Simulation summary

Crystal; Symmetry; Case; Method; Result
NbLa2O4; No. 40; -; r2SCAN+rVV10; "mass per unit volume 6.63 g/cm³; ΔE vs. competing phases 85 meV per atom; energy of cohesion 7.07 eV atom⁻¹"
PtY2O5; No. 60; -; r2SCAN; "mass per unit volume 7.38 g/cm³; ΔE vs. competing phases 123 meV per atom; energy of cohesion 6.15 eV atom⁻¹"
Ta2HfSe4; No. 58; -; r2SCAN+rVV10; "mass per unit volume 10.12 g/cm³; ΔE vs. competing phases 133 meV per atom; energy of cohesion 5.84 eV atom⁻¹; DOS at EF 0.24 per eV per atom"
Al4As2Se3; No. 166; -; r2SCAN+rVV10; ΔEf -0.70 eV atom⁻¹
MoCrSi; Pnma; -; r2SCAN; cell volume per atom 13.7 Å³ per atom
Fe3NiO5F; No. 3; -; r2SCAN+U; calculated E_gap 2.08 eV
Ti8Mg6N7; No. 164; -; PBEsol; ΔEf -1.29 eV atom⁻¹
Sr3CaH6F2; F-43m; -; r2SCAN; net magnetization 0.00 μ_B/atom
NbGe3; No. 123; -; r2SCAN; "mass per unit volume 6.88 g/cm³; ΔE vs. competing phases 321 meV per atom; energy of cohesion 4.44 eV atom⁻¹; DOS at EF 0.34 per eV per atom"
GeV4O8; No. 216; element: Li; r2SCAN; "average binding energy of interstitial Li 3.09 eV; average open-circuit voltage (OCV) for Li insertion 3.09 V; volume expansion upon Li insertion 2.0 %; energy above competing phases after full Li insertion 55 meV per atom; largest linear strain of the host on filling with lithium 1.2 %"
PbSr3PoTe3; No. 221; -; HSE06 with spin-orbit coupling; calculated E_gap 0.27 eV
MoMnLiO4F; No. 9; -; r2SCAN; cell volume per atom 13.3 Å³ per atom